Formula  System  Theory  Remark  Harmonic wavenumber [cm-1]
hydroxylated (101) face of α-cristobalite SiO2 with 4.9 OH nm⁻² present as single silanols  band of the bend of OH bonded to Si (mixed with the Si-O stretch of OH bonded to Si; one mode per cell) at the reacting site before the step O-MoCl4* + N2H4 → O-MoCl3(NHNH2)* + HCl (earlier: MoCl5 binds at O-H and loses Cl as HCl), supercell cross-section 1.6 nm²  rev-vdW-DF2  such values missed their lab check in r2SCAN+rVV10  877